r2SCAN meta-GGA run on Al8Mn4Sm (space group I4/mmm) (remark: With all its spins parallel, the crystal lies 14 meV per spin above this order in r2SCAN, which is far less than in the model. So its spins don't follow the model, and none of these values can be relied on) finished: Néel temperature TN with the 4f magnetic moments neglected = 636 K, molecular-field ordering temperature without the contribution of the 4f moments = 893 K, Curie-Weiss temperature ΘCW (4f moments not included) = -817 K, slowest magnon speed = 48 km/s
r2SCAN meta-GGA run on SnCoHo (space group Pnma) finished: Néel temperature TN with the 4f magnetic moments neglected = 226 K, Curie-Weiss temperature ΘCW (4f moments not included) = -92 K
r2SCAN meta-GGA run on GdFeO3-type VTmO3 finished: Néel temperature TN with the 4f magnetic moments neglected = 75 K, molecular-field ordering temperature without the contribution of the 4f moments = 106 K, Curie-Weiss temperature ΘCW (4f moments not included) = -112 K, spin-wave bandwidth = 32 meV, slowest magnon speed = 8.0 km/s